Formula; System; Method; Remark; A(⁹¹Zr) principal value (smallest in magnitude) [MHz]; ⁹¹Zr hyperfine interaction tensor eigenvalue of second-largest magnitude [MHz]; Zirconium-91 principal hyperfine coupling (largest in magnitude) [MHz]
baddeleyite (ZrO2); substitutional scandium on the zirconium site (ScZr), charge 0, spin 1/2, about C1 symmetry, nucleus: Zr with 7 O at 2.04 to 2.24 Å, 2.17 Å from the atom with the most spin; HSE06; "a lower, rearranged state exists; the isotropic part is numerically unsure by about 3 MHz; the isotropic part lacks core polarization"; 10.3; 11.1; 12.5